Calculated properties

1. monoclinic ZrTlF₅ in P2₁/c: the Bethe-Salpeter equation (on r2SCAN's bands) lowest singlet exciton binding energy from the Bethe–Salpeter equation 1.038 eV, energy of the lowest singlet exciton relative to the lowest triplet 897.4 meV, f_osc (first bright exciton, optimal polarization) 11.6 per nm³, total oscillator strength per unit volume of the lowest-energy bright exciton 3.85 per nm³, energy of the first non-dark singlet exciton relative to the lowest singlet 0.000 meV, energy separation from S1 to the first bright excitonic state 0.000 meV